Calculated properties

Al2In2NSb3 (space group Pmm2, No. 25) by DFT-r2SCAN → formation energy per atom -0.20 eV atom⁻¹
PdCaP (space group Pmc21, No. 26) by DFT-r2SCAN → volume per atom 19.8 A^3/atom
Mg2CdZn2S5 (space group I-4m2) by DFT-PBEsol → volume per atom 21.6 A^3/atom
Zr2GeC MAX phase by PET-OMat-S (machine-learned potential) (remark: without LO-TO splitting) → maximum zone-center phonon frequency (no LO-TO splitting) 548 cm^-1
MoW3Si8 (space group Cmmm, No. 65), +3.6% biaxial strain in the (010) plane, other dimensions held by DFT-PBEsol → density of electronic states g(E) within roughly 0.4 eV on either side of the Fermi level 0.146 states/eV per atom, strain-induced change in total energy 54.68 meV atom⁻¹, mean biaxial stress (tension positive) 16.86 GPa
NdGa2Sb (space group P4/mmm) by DFT-PBEsol (remark: doubtful) → average Fermi velocity 1.781 10⁵ m/s
SnFeNbLi (space group F-43m, No. 216), +1% biaxial strain in the (001) plane, other dimensions held by DFT-r2SCAN → strain-induced change in total energy 2.966 meV atom⁻¹, mean biaxial stress (tension positive) 3.537 GPa
MgO (space group R3m), on the lattice of ZnO by DFT-HSE06 → calculated band gap Eg 5.28 eV; vs experimental value: unstrained MgO (rocksalt, Fm-3m): band gap = 7.77 eV (300 K)
Zn3Sn3Se5Te (space group P4mm, No. 99) by DFT-HSE06 → density of electronic states g(E) within roughly 0.4 eV on either side of the Fermi level 0.131 states/eV per atom
MoK3Se4 (space group I-43m, No. 217), on the lattice of K3MoS4 by PBEsol+DMFT → maximum PM-phase persistent d-shell moment 0.799 μB, maximum instantaneous local moment of a d shell 1.888 μB, ratio of the quasiparticle effective mass to the band mass 1.567
Pb2MnNSb (space group P4/mmm) by vdW-DF-C09 (remark: not the ground state) → magnetization M 0.79 Bohr magnetons per atom
CuCaF6 (space group C2/m, No. 12) by SevenNet-0 (machine-learned potential) → formation energy per atom -2.11 eV atom⁻¹